First-principles data

Q: What does r2SCAN+rVV10 give for X1-La2SiO5(100) deposited on M'-GdTaO4(010)?
A: The interface separation energy is 1.43 J m-2, the shortest nearest-neighbour distance across the interface is 2.25 Å and the interfacial dipole is -2.30 eV.

Task: estimate the r2SCAN+rVV10 result for rock-salt NiO(100) deposited on rock-salt LiF(100).
Answer: interface separation energy 1.33 J m-2, shortest nearest-neighbour distance across the interface 2.09 Å and interfacial dipole 0.549 eV

Task: estimate the r2SCAN+rVV10 with HSE06 band edges result for P-4m2 AlInAs2(100) [zincblende (110)] on R-3c Ba3W2O9(01-12).
Answer: valence band offset (film relative to the substrate) 3.54 eV and conduction band offset (film relative to the substrate) 0.0159 eV

Task: estimate the r2SCAN+rVV10 result for Pmmn CuTe(001) on R-3m CdCl2(0001).
Answer: shortest nearest-neighbour distance across the interface 3.78 Å and interfacial dipole 0.0305 eV

Task: estimate the r2SCAN+rVV10 result for the ZnO(11−20) (wurtzite structure)/Au(111) interface (remark: this method failed a lab check: a work of adhesion's change between two substrates).
Answer: work of interfacial separation per unit area 0.980 J m-2, effective work of adhesion min(W_sep, 2γ_metal) 0.977 J m-2 and θ_c 102 deg

Q: What does r2SCAN+rVV10 give for cubic YMg(100) deposited on SnSe(010) (Cmcm) (remark: this method failed a lab check: work of separation)?
A: The interface separation energy is 2.88 J m-2.

Task: estimate the r2SCAN+rVV10 result for F-43m AgI(100) on Pmn21 Te2SO7(010).
Answer: interface separation energy 0.365 J m-2, shortest nearest-neighbour distance across the interface 2.59 Å and interfacial dipole 0.436 eV

Task: estimate the a dielectric-dependent hybrid + SOC result for β-Ga1.75Al0.25O3/β-AlGaO3, coherently strained to (001)-oriented β-Ga2O3.
Answer: conduction band offset (second layer relative to the first layer) 0.720 eV, calculated E_g(first layer) 5.23 eV and calculated E_g(second layer) 6.04 eV